Relaxed structures from a DFT study of interstitial In near the interface of amorphous Al2O3 on amorphous InGaZn4O7

They can include metastable forms and reference structures, such as a clean host or a free molecule. Learned potentials proposed many of the starting structures, and made any amorphous part.

A periodic cell (Al52Ga11In12O155Zn44, charge +3), relaxed in r2SCAN:
274
Lattice="11 0 0 0 11 0 0 0 25.5228" pbc="T T T"
Al 3.681 1.371 0.085
Zn 0.626 1.393 0.319
Zn 2.702 4.298 0.304
Al 10.55 4.68 0.342
O 8.685 7.736 0.32
Zn 5.152 8.559 0.265
Ga 6.662 0.418 0.53
Zn 2.226 7.147 0.543
O 6.976 9.644 0.545
Zn 10.566 7.943 0.671
O 5.742 4.162 0.817
O 3.318 8.963 0.776
In 7.382 5.504 1.038
O 5.946 7.149 1.371
O 2.854 5.651 1.544
Zn 8.623 2.129 1.605
O 3.937 1.842 1.735
O 10.481 1.53 1.862
O 10.777 4.526 2.136
O 6.828 1.221 2.159
O 0.902 7.665 2.165
In 7.715 8.352 2.165
O 7.868 3.71 2.396
Zn 4.482 6.412 2.424
In 5.712 3.082 2.584
Zn 1.237 5.742 2.719
O 8.348 6.422 2.683
Zn 2.526 8.988 2.716
O 1.719 10.725 2.741
O 9.553 9.308 2.945
Zn 10.798 10.829 2.852
Ga 3.036 0.965 3.118
Zn 0.329 2.81 3.202
O 4.861 4.865 3.502
O 3.822 7.863 3.639
Zn 10.588 7.807 3.748
O 6.952 9.506 3.678
O 2.167 2.473 3.814
In 8.962 4.772 3.822
O 4.361 10.925 3.837
Zn 6.293 0.458 3.885
O 1.943 5.491 4.52
Zn 5.273 8.887 4.534
O 5.409 2.397 4.556
Ga 8.66 9.994 4.599
O 10.308 0.145 4.791
O 10.272 3.337 4.798
In 3.378 3.864 4.82
Zn 5.741 5.763 4.985
O 10.017 6.284 5.021
O 0.986 8.42 4.982
Zn 2.64 7.312 5.139
O 7.685 0.399 5.353
O 7.587 5.033 5.449
Zn 0.928 10.333 5.529
Zn 4.364 0.597 5.709
O 6.379 7.412 5.653
O 9.018 8.596 5.724
In 0.404 4.832 5.84
Zn 9.471 1.573 5.926
Ga 8.153 6.886 5.985
O 2.502 0.289 6.19
O 4.673 4.632 6.216
O 5.058 9.785 6.247
In 6.464 3.24 6.288
O 1.911 3.6 6.69
In 10.763 7.943 6.767
O 3.338 7.735 6.874
Zn 6.684 10.794 6.945
O 5.475 1.44 7.125
Zn 1.603 1.675 7.086
O 8.236 2.434 7.16
Zn 5.443 8.186 7.336
Zn 2.981 9.633 7.385
O 0.649 6.157 7.495
O 0.819 9.564 7.471
O 10.77 1.502 7.581
O 8.882 6.991 7.761
Zn 4.724 5.093 8.09
O 6.274 3.993 8.323
Zn 2.435 6.82 8.269
O 6.798 9.56 8.426
Zn 9.744 2.874 8.536
Zn 4.281 1.198 8.62
Ga 2.018 3.87 8.559
O 5.646 6.74 8.587
Zn 0.1 10.893 8.677
Zn 7.042 2.282 8.815
O 2.634 2.163 8.936
Zn 7.301 5.598 8.96
Zn 10.278 5.732 8.991
O 3.905 10.317 8.963
O 3.143 5.147 9.204
O 8.833 4.481 9.325
In 8.399 8.532 9.277
O 0.426 3.994 9.428
O 9.588 10.176 9.716
O 2.383 7.78 9.873
O 5.731 1.37 9.984
O 8.618 2.044 10.072
Zn 5.733 10.227 10.076
O 10.445 7.196 10.247
O 1.216 0.01 10.276
Zn 5.543 7.308 10.426
O 7.551 7.054 10.468
In 2.884 9.645 10.724
Ga 8.617 0.39 10.85
In 2.179 1.734 10.999
Ga 8.465 3.686 11.092
Ga 1.088 7.309 11.052
Zn 3.479 5.138 11.247
O 6.643 3.937 11.332
O 4.798 8.871 11.279
O 7.272 10.273 11.281
Ga 5.462 2.503 11.383
Zn 0.448 4.411 11.38
Zn 10.851 10.05 11.441
O 3.769 3.221 11.653
O 9.644 4.956 11.816
Zn 9.019 6.94 11.757
O 3.471 0.356 11.88
O 1.707 5.805 12.036
O 4.952 6.153 11.953
O 1.213 8.84 12.066
O 9.806 0.444 12.24
O 0.795 2.7 12.202
Zn 6.501 5.34 12.741
O 9.408 8.63 12.666
O 8.477 2.649 12.826
Zn 4.732 7.84 12.988
Zn 7.756 9.553 12.999
O 5.677 1.633 13.106
Ga 10.225 2.033 13.151
Al 4.181 0.542 13.447
O 8.022 6.21 13.622
Zn 0.016 8.58 13.687
Zn 9.687 5.277 13.766
Zn 4.305 3.336 13.904
O 2.999 7.533 13.856
Ga 7.128 2.477 14.042
Al 1.985 6.089 13.968
O 6.331 8.237 14.144
Zn 1.677 2.634 14.161
O 2.708 4.452 14.204
O 0.215 6.651 14.213
O 6.191 4.106 14.309
O 4.242 9.941 14.272
O 0.299 1.248 14.389
O 10.464 3.686 14.359
O 3.347 1.641 14.48
O 7.181 10.578 14.558
Al 2.858 8.928 14.894
O 1.231 9.609 14.856
Al 7.613 7.287 14.97
Al 5.781 9.682 15.216
Al 0.356 10.996 15.526
O 7.773 1.882 15.674
O 9.094 7.806 15.818
Al 8.111 0.177 15.882
O 9.694 10.422 15.883
Al 5.871 4.765 16.03
O 4.396 5.784 15.966
O 1.842 6.068 15.987
Al 0.165 6.712 16.036
O 4.532 3.336 16.094
Al 10.705 3.76 16.064
Al 2.974 4.494 16.081
O 1.464 3.296 16.213
O 6.99 6.337 16.337
O 5.257 0.078 16.456
O 10.062 5.406 16.544
O 3.203 8.468 16.563
O 6.394 8.893 16.706
Al 4.662 1.717 16.782
Al 9.741 8.986 16.908
O 7.306 4.109 17.029
O 0.799 0.518 17.078
O 0.323 8.195 17.074
O 9.805 2.803 17.169
Al 3.492 6.595 17.315
Al 1.533 2.002 17.439
Al 7.87 2.459 17.445
Al 8.429 5.421 17.425
O 7.713 0.061 17.651
O 3.201 1.492 17.794
Al 6.467 7.524 17.843
Al 1.914 8.72 17.767
O 3.095 4.798 17.873
Al 6.041 10.292 17.909
O 6.004 2.2 17.958
O 5.025 6.656 18.39
O 2.419 7.283 18.6
O 9.415 9.383 18.619
O 7.82 6.651 18.696
O 1.017 2.987 18.829
O 2.117 10.068 18.86
Al 10.116 3.062 18.99
O 9.163 4.593 18.976
O 8.696 1.924 19.053
O 6.03 8.91 19.099
Al 8.896 0.15 19.174
Al 3.217 0.401 19.21
O 4.981 0.176 19.29
Al 2.345 4.237 19.311
Al 5.375 2.955 19.358
O 3.677 2.967 19.917
Al 9.911 8.345 19.95
O 6.095 4.493 19.971
O 1.083 5.389 19.988
Al 5.114 5.971 19.983
Al 8.342 5.619 20.107
O 0.635 8.441 20.224
O 10.57 0.28 20.272
Al 2.021 7.046 20.297
Al 1.063 10.194 20.403
O 3.505 5.627 20.544
O 7.715 10.919 20.5
Al 5.076 8.681 20.57
Al 6.066 0.4 20.716
O 9.554 6.743 20.729
O 2.329 0.486 20.806
O 5.984 2.169 20.891
O 10.467 3.08 20.857
O 3.35 8.382 20.966
O 5.9 7.131 21.156
Al 0.425 4.477 21.29
O 9.15 9.083 21.393
Al 10.662 1.506 21.639
Al 6.5 3.731 21.646
O 5.319 10.067 21.63
Al 3.664 2.733 21.675
O 7.897 4.885 21.717
O 2.179 3.783 21.912
O 1.874 6.724 22.123
Al 8.353 10.525 22.145
Al 9.283 7.563 22.264
O 4.739 4.057 22.354
Al 3.256 5.428 22.377
O 0.832 10.212 22.463
Al 2.243 0.405 22.641
O 9.222 1.104 22.582
O 3.89 1.274 22.666
Al 3.034 8.115 22.745
O 0.98 1.798 22.916
O 6.833 0.351 22.994
O 0.038 4.837 22.963
Al 5.992 7.039 23.041
O 4.226 6.814 23.1
O 7.974 7.051 23.239
O 7.136 3.196 23.313
O 10.655 7.691 23.286
Al 5.029 10.806 23.256
O 3.321 9.901 23.442
Al 7.898 1.637 23.629
Al 1.308 3.544 23.577
Al 8.026 5.149 23.555
Al 10.729 9.431 23.647
Al 0.913 6.425 23.68
O 8.92 9.716 23.747
O 2.345 5.088 24.001
O 6.073 8.584 23.977
O 6.364 5.578 24.075
O 2.046 7.92 24.28
In 5.314 3.816 24.409
Al 7.775 8.685 24.661
O 3.463 2.903 24.778
O 5.089 0.471 25.008
Al 2.225 9.646 25.032
O 8.894 4.764 25.108
O 2.209 0.487 25.207
O 8.04 1.451 25.34
O 0.651 3.338 25.27
O 0.389 9.628 25.273
O 0.349 6.186 25.414

A periodic cell (Al52Ga11In12O155Zn44, net moment 1 μB), relaxed in r2SCAN:
274
Lattice="11 0 0 0 11 0 0 0 25.5228" pbc="T T T"
Al 3.587 1.318 0.086
Zn 3.407 4.579 0.192
O 8.475 7.666 0.15
Zn 0.47 1.337 0.252
Ga 6.654 0.541 0.428
Al 10.629 4.577 0.367
Zn 5.014 8.764 0.409
Zn 2.095 7.115 0.519
Zn 10.405 7.873 0.494
O 7.05 9.773 0.544
In 7.383 5.706 0.719
O 5.378 4.567 0.761
O 3.118 8.933 0.808
O 5.9 7.307 1.379
Zn 8.583 2.248 1.481
O 2.829 5.726 1.567
O 3.903 1.873 1.718
O 10.396 1.543 1.862
O 6.803 1.365 2.062
O 7.745 3.889 2.119
O 10.777 4.48 2.149
O 0.761 7.651 2.098
In 7.668 8.43 2.119
Zn 4.462 6.49 2.404
In 5.648 3.24 2.471
O 8.431 6.508 2.518
Zn 1.218 5.728 2.688
Zn 2.344 8.94 2.704
Zn 10.699 10.874 2.842
O 9.485 9.34 2.966
O 1.646 10.72 2.992
Ga 3.014 0.986 3.105
Zn 0.289 2.788 3.207
O 4.751 4.923 3.51
Zn 10.493 7.762 3.632
O 3.758 7.922 3.637
In 8.875 4.818 3.664
O 6.912 9.574 3.668
Zn 6.318 0.585 3.803
O 2.126 2.474 3.834
O 4.383 10.987 3.813
O 5.511 2.455 4.456
O 1.835 5.516 4.532
Zn 5.2 8.993 4.471
Ga 8.617 10.011 4.623
O 10.142 3.364 4.732
O 10.268 0.158 4.807
In 3.29 3.918 4.814
O 0.931 8.431 4.88
Zn 5.668 5.8 4.969
O 9.891 6.35 4.994
Zn 2.589 7.315 5.113
O 7.521 5.039 5.327
Zn 0.999 10.373 5.334
O 7.653 0.442 5.352
O 6.35 7.438 5.617
Zn 4.361 0.655 5.665
In 0.268 4.84 5.828
Zn 9.426 1.598 5.899
Ga 8.124 6.887 5.933
O 8.922 8.675 5.857
O 2.501 0.331 6.153
In 6.462 3.271 6.221
O 4.631 4.63 6.205
O 5 9.81 6.241
O 1.838 3.624 6.677
In 10.766 8.012 6.66
O 3.299 7.735 6.849
Zn 6.641 10.811 6.913
Zn 1.542 1.691 7.018
O 5.446 1.483 7.091
O 8.218 2.476 7.156
Zn 5.393 8.181 7.278
Zn 2.969 9.663 7.329
O 0.849 9.59 7.416
O 0.581 6.223 7.461
O 10.736 1.509 7.588
O 8.74 6.885 7.754
Zn 4.705 5.11 8.071
Zn 2.38 6.824 8.237
O 6.278 4.037 8.279
O 6.761 9.608 8.422
Zn 9.721 2.898 8.518
Ga 1.996 3.864 8.539
Zn 4.254 1.205 8.582
O 5.61 6.77 8.569
Zn 0.088 10.878 8.633
Zn 7.015 2.317 8.781
O 2.606 2.159 8.931
Zn 7.324 5.638 8.859
Zn 10.259 5.743 8.949
O 3.886 10.323 8.944
O 3.122 5.145 9.19
In 8.363 8.516 9.155
O 0.416 4.023 9.428
O 8.819 4.486 9.354
O 9.557 10.145 9.689
O 2.388 7.743 9.875
O 5.711 1.387 9.952
O 8.594 2.044 10.068
Zn 5.714 10.235 10.07
O 10.448 7.162 10.264
O 1.19 10.987 10.262
O 7.545 7.093 10.448
Zn 5.543 7.3 10.414
In 2.867 9.626 10.683
Ga 8.591 0.375 10.81
In 2.17 1.713 10.987
Ga 8.451 3.684 11.088
Ga 1.094 7.272 11.054
Zn 3.486 5.125 11.22
O 4.783 8.859 11.273
O 7.212 10.346 11.33
Ga 5.455 2.473 11.388
O 6.634 3.906 11.36
Zn 0.429 4.406 11.369
Zn 10.82 10 11.393
O 3.765 3.207 11.637
Zn 9.003 6.947 11.731
O 3.479 0.323 11.844
O 9.627 4.942 11.843
O 4.955 6.143 11.958
O 1.714 5.781 12.057
O 1.199 8.818 12.053
O 9.788 0.409 12.201
O 0.752 2.672 12.176
O 9.394 8.621 12.692
Zn 6.499 5.316 12.754
O 8.468 2.633 12.872
Zn 4.743 7.84 12.98
Zn 7.757 9.585 13.005
O 5.664 1.6 13.126
Ga 10.197 1.982 13.123
Al 4.142 0.532 13.431
O 8.017 6.21 13.63
Zn 0.026 8.572 13.678
Zn 9.687 5.27 13.781
Zn 4.295 3.295 13.9
O 3.017 7.529 13.872
Al 2.006 6.076 13.983
Ga 7.119 2.423 14.088
Zn 1.597 2.662 14.129
O 6.332 8.276 14.143
O 2.719 4.437 14.215
O 0.231 6.654 14.234
O 3.237 1.667 14.333
O 6.187 4.067 14.31
O 4.237 9.975 14.34
O 0.223 1.233 14.41
O 10.517 3.701 14.378
O 7.214 10.592 14.607
O 1.243 9.597 14.847
Al 2.869 8.912 14.931
Al 7.603 7.3 14.966
Al 5.793 9.72 15.253
Al 0.372 10.978 15.537
O 7.778 1.869 15.749
O 9.066 7.801 15.866
Al 8.129 0.166 15.96
Al 5.888 4.734 16.024
O 4.389 5.713 15.963
O 1.857 6.027 15.996
O 9.716 10.41 15.95
O 4.589 3.256 16.123
Al 10.743 3.737 16.09
Al 2.989 4.423 16.086
Al 0.2 6.692 16.053
O 1.492 3.246 16.228
O 6.946 6.319 16.285
O 5.327 0.13 16.55
O 10.092 5.392 16.557
O 3.208 8.408 16.585
O 6.374 8.874 16.718
Al 4.818 1.767 17.027
O 7.359 4.104 16.994
Al 9.757 8.959 16.96
O 0.91 0.487 17.054
O 0.348 8.171 17.088
O 9.849 2.796 17.215
Al 3.492 6.498 17.334
Al 8.461 5.411 17.409
Al 1.617 1.965 17.471
Al 7.952 2.491 17.513
O 7.73 0.019 17.718
Al 6.424 7.454 17.814
Al 1.944 8.653 17.828
O 3.284 1.508 17.892
O 3.077 4.73 17.868
Al 6.071 10.238 17.983
O 6.125 2.311 18.179
O 5.054 6.477 18.39
O 7.781 6.587 18.622
O 2.454 7.194 18.621
O 9.457 9.404 18.657
O 2.239 10.036 18.843
O 1.087 2.92 18.863
O 9.189 4.556 19.001
O 8.765 1.898 19.105
Al 10.198 3.04 19.064
O 5.951 8.792 19.085
Al 8.922 0.13 19.233
Al 3.329 0.355 19.242
O 5.081 0.111 19.343
Al 2.452 4.162 19.366
Al 5.625 3.019 19.675
O 3.844 3.074 20.003
Al 5.149 5.942 20.047
Al 10.048 8.51 20.039
O 1.146 5.253 20.058
Al 8.403 5.682 20.055
O 0.764 8.422 20.144
O 10.675 0.227 20.23
O 6.364 4.604 20.328
Al 2.049 6.944 20.328
Al 1.197 10.151 20.412
O 9.523 6.946 20.501
O 7.728 10.799 20.542
O 3.543 5.602 20.605
Al 5.013 8.644 20.583
O 2.443 0.437 20.802
Al 6.087 0.335 20.899
O 10.569 2.997 20.914
O 3.294 8.336 20.989
O 5.798 2.051 21.123
O 5.826 7.131 21.182
Al 0.632 4.301 21.417
O 9.45 9.145 21.588
Al 10.755 1.392 21.663
O 5.274 9.97 21.682
Al 4.062 2.628 21.768
O 8.293 5.505 21.909
O 2.273 3.699 22.061
O 1.827 6.629 22.137
Al 9.035 7.377 22.174
Al 8.387 10.457 22.213
Al 6.626 4.559 22.26
O 0.891 10.102 22.373
O 9.273 1.025 22.51
O 4.802 4.111 22.516
Al 3.306 5.353 22.487
Al 2.317 0.32 22.62
O 3.909 1.174 22.797
Al 2.944 8.07 22.767
O 1.068 1.652 22.941
O 7.86 3.323 22.89
O 10.817 4.845 22.902
O 6.828 0.319 22.966
O 7.604 7.863 23.02
Al 5.926 7.199 23.102
O 4.177 6.837 23.166
Al 9.078 4.585 23.309
O 10.429 7.498 23.265
Al 10.605 9.312 23.435
Al 5.035 10.531 23.406
Al 7.934 1.657 23.501
O 3.221 9.833 23.473
Al 0.832 6.371 23.677
Al 1.718 3.251 23.831
O 6.502 5.583 23.756
O 8.931 9.88 23.866
O 2.291 5.076 24.07
O 5.735 8.83 24.1
O 1.911 7.864 24.246
In 5.702 3.273 24.61
Al 7.666 8.85 24.572
O 3.196 2.834 24.803
Al 2.067 9.598 25.017
O 4.958 0.255 25.138
O 0.462 3.194 25.139
O 9.02 4.682 25.083
O 0.252 9.525 25.126
O 8.137 1.462 25.228
O 2.103 0.394 25.358
O 0.292 6.136 25.413

A periodic cell (Al52Ga11In12O155Zn44, net moment 1 μB), relaxed in r2SCAN:
274
Lattice="11 0 0 0 11 0 0 0 25.5228" pbc="T T T"
O 2.17 0.305 0.015
Al 3.61 1.344 0.067
O 8.553 7.789 0.14
Zn 0.543 1.287 0.266
Al 10.758 4.501 0.332
Zn 2.296 6.912 0.315
Zn 10.55 7.847 0.449
Zn 5.022 8.797 0.368
Ga 6.595 0.5 0.478
In 7.572 3.565 0.541
In 7.25 6.145 0.487
O 7.089 9.777 0.556
O 3.15 8.815 0.769
O 3.083 5.547 1.365
O 5.894 7.448 1.492
O 3.978 1.838 1.736
O 10.516 1.429 1.965
O 10.899 4.432 2.117
O 0.899 7.544 2.071
In 7.801 8.485 2.148
O 6.804 1.14 2.193
Zn 4.49 6.454 2.424
Zn 8.7 1.63 2.463
Zn 1.415 5.653 2.567
Zn 2.403 8.81 2.647
In 5.598 2.981 2.724
O 7.883 3.368 2.708
O 8.837 6.705 2.732
Zn 10.894 10.77 2.924
O 9.551 9.406 3.002
Ga 3.067 0.908 3.114
O 1.775 10.585 3.091
Zn 0.398 2.803 3.213
O 4.873 4.837 3.434
Zn 10.492 7.642 3.538
In 8.969 4.864 3.731
O 3.798 7.821 3.67
O 2.196 2.405 3.832
O 6.987 9.404 3.782
O 4.426 10.898 3.816
Zn 6.316 0.269 3.882
O 1.917 5.439 4.469
Zn 5.236 8.84 4.555
O 5.203 2.413 4.701
Ga 8.728 9.975 4.697
O 10.25 3.358 4.751
O 0.906 8.346 4.848
O 10.339 0.143 4.877
In 3.348 3.833 4.875
Zn 5.712 5.776 4.944
Zn 2.58 7.261 5.12
O 9.941 6.28 5.197
O 7.692 0.427 5.317
O 7.541 5.018 5.34
Zn 1.073 10.289 5.373
Zn 4.414 0.668 5.7
O 6.368 7.388 5.692
In 0.372 4.815 5.841
Zn 9.517 1.624 5.926
O 8.947 8.651 5.94
Ga 8.147 6.856 6.014
O 2.56 0.309 6.182
O 4.655 4.702 6.21
O 5.062 9.809 6.245
In 6.481 3.285 6.287
O 1.901 3.591 6.694
In 10.8 7.937 6.654
O 3.316 7.729 6.837
Zn 6.708 10.794 6.938
Zn 1.593 1.647 7.076
O 8.261 2.477 7.145
O 5.56 1.449 7.198
Zn 5.444 8.2 7.342
Zn 3.011 9.64 7.34
O 0.872 9.546 7.393
O 0.643 6.176 7.5
O 10.774 1.505 7.612
O 8.749 6.864 7.827
Zn 4.724 5.128 8.086
O 6.286 4.03 8.311
Zn 2.426 6.825 8.253
O 6.789 9.57 8.432
Zn 4.28 1.183 8.625
Zn 9.737 2.876 8.552
Ga 2.023 3.856 8.564
O 5.614 6.771 8.612
Zn 0.11 10.836 8.617
Zn 7.005 2.281 8.793
O 2.627 2.142 8.93
Zn 7.331 5.629 8.924
Zn 10.27 5.73 8.972
O 3.91 10.297 8.952
O 3.141 5.143 9.202
In 8.386 8.501 9.227
O 0.433 4.001 9.434
O 8.834 4.466 9.368
O 9.58 10.146 9.673
O 2.377 7.751 9.878
O 5.717 1.365 10.005
O 8.58 2.033 10.064
Zn 5.722 10.221 10.085
O 1.201 10.984 10.247
O 10.437 7.168 10.268
O 7.541 7.066 10.487
Zn 5.544 7.297 10.454
In 2.87 9.624 10.697
Ga 8.603 0.365 10.802
In 2.156 1.714 10.997
Ga 8.44 3.675 11.102
Ga 1.084 7.285 11.062
O 6.62 3.92 11.349
Zn 3.47 5.125 11.252
O 4.782 8.864 11.287
O 7.259 10.275 11.286
Ga 5.435 2.491 11.404
Zn 0.42 4.411 11.383
Zn 10.827 10.013 11.403
O 3.735 3.205 11.601
O 3.473 0.328 11.837
Zn 9.004 6.945 11.77
O 9.618 4.937 11.85
O 4.937 6.146 11.979
O 1.698 5.789 12.053
O 1.206 8.831 12.055
O 9.796 0.429 12.186
O 0.734 2.675 12.173
O 9.412 8.65 12.664
Zn 6.488 5.319 12.758
O 8.446 2.63 12.862
Zn 4.727 7.846 12.999
Zn 7.754 9.577 13.008
O 5.644 1.614 13.13
Ga 10.18 1.997 13.131
Al 4.123 0.547 13.427
O 8.006 6.234 13.61
Zn 0.02 8.6 13.688
Zn 9.665 5.281 13.793
O 2.991 7.543 13.864
Zn 4.286 3.296 13.968
Al 1.984 6.086 14.001
Ga 7.103 2.433 14.094
Zn 1.574 2.676 14.139
O 6.343 8.324 14.091
O 2.693 4.438 14.205
O 0.2 6.674 14.211
O 3.206 1.674 14.318
O 6.171 4.077 14.304
O 4.224 9.985 14.319
O 0.203 1.246 14.411
O 10.491 3.71 14.38
O 7.207 10.644 14.572
O 1.236 9.634 14.843
Al 2.854 8.932 14.921
Al 7.57 7.316 14.955
Al 5.789 9.763 15.218
Al 0.349 0 15.551
O 7.786 1.896 15.74
O 9.04 7.811 15.837
Al 8.117 0.19 15.945
O 4.334 5.716 15.948
O 9.693 10.416 15.93
Al 5.869 4.777 16.018
O 1.81 6.035 15.966
Al 0.16 6.716 16.035
O 4.571 3.27 16.118
Al 10.727 3.766 16.094
Al 2.954 4.442 16.093
O 1.466 3.266 16.235
O 6.822 6.368 16.216
O 5.312 0.17 16.514
O 10.081 5.413 16.564
O 3.184 8.425 16.568
O 6.372 8.911 16.666
Al 4.804 1.795 17.047
O 7.362 4.15 16.959
O 0.31 8.199 17.049
Al 9.71 8.968 16.951
O 0.849 0.539 17.07
O 9.822 2.853 17.228
Al 3.476 6.517 17.335
Al 1.579 2.004 17.499
Al 7.923 2.527 17.502
Al 8.498 5.39 17.489
O 7.713 0.04 17.697
Al 6.396 7.47 17.761
Al 1.901 8.659 17.791
O 3.25 1.53 17.878
O 3.05 4.747 17.866
Al 6.056 10.26 17.933
O 6.128 2.326 18.17
O 4.992 6.571 18.38
O 7.748 6.613 18.546
O 2.39 7.2 18.58
O 9.439 9.441 18.645
O 2.187 10.039 18.804
O 1.062 2.947 18.901
O 5.949 8.837 19.033
O 8.742 1.915 19.091
Al 10.155 3.083 19.071
O 9.143 4.59 19.055
Al 8.903 0.151 19.211
Al 3.288 0.354 19.2
O 5.042 0.123 19.287
Al 2.483 4.202 19.399
Al 5.702 3.103 19.678
O 3.894 3.112 19.995
O 6.421 4.7 20.025
O 1.114 5.286 20.024
Al 5.158 5.945 20.02
Al 9.969 8.514 20.036
Al 8.159 5.636 20.11
O 0.692 8.405 20.104
O 10.648 0.245 20.241
Al 1.992 6.964 20.281
O 9.291 7.012 20.441
Al 1.164 10.132 20.385
Al 4.981 8.669 20.506
O 7.715 10.812 20.535
O 3.524 5.617 20.564
Al 6.052 0.348 20.807
O 2.415 0.433 20.752
O 10.488 3.029 20.924
O 3.25 8.381 20.926
O 5.828 2.063 21.103
O 5.814 7.189 21.122
Al 0.605 4.312 21.361
Al 10.716 1.42 21.637
O 9.507 9.191 21.627
O 5.273 9.982 21.635
Al 4.108 2.638 21.746
O 2.213 3.693 21.986
O 8.382 5.543 21.999
O 1.795 6.65 22.092
Al 8.998 7.297 22.17
Al 8.379 10.475 22.193
O 0.949 10.027 22.33
Al 3.265 5.381 22.433
O 9.202 1.129 22.494
Al 2.323 0.306 22.55
O 4.665 4.138 22.573
O 3.929 1.146 22.721
Al 2.896 8.111 22.7
O 1.041 1.597 22.895
O 10.856 4.787 22.896
O 6.807 0.309 23.003
Al 5.907 7.312 22.991
O 7.603 7.982 22.969
O 4.154 6.9 23.081
O 7.578 3.378 23.228
Al 9.067 4.487 23.188
O 10.403 7.474 23.26
Al 10.6 9.295 23.358
Al 5.025 10.582 23.353
Al 7.851 1.656 23.485
O 3.222 9.853 23.477
Al 6.023 4.244 23.645
Al 0.81 6.343 23.622
Al 1.672 3.232 23.751
O 8.963 9.982 23.869
O 2.305 5.07 24.027
O 6.395 5.91 24.013
O 5.742 8.902 24.091
O 1.9 7.853 24.204
Al 7.688 8.946 24.522
O 3.055 2.702 24.712
O 9.212 4.442 24.968
Al 2.084 9.56 25.017
O 4.993 0.34 25.096
O 0.503 3.09 25.134
O 0.265 9.522 25.078
O 5.553 3.563 25.221
O 7.88 1.628 25.268
O 0.332 6.094 25.385
Zn 3.683 4.332 25.497
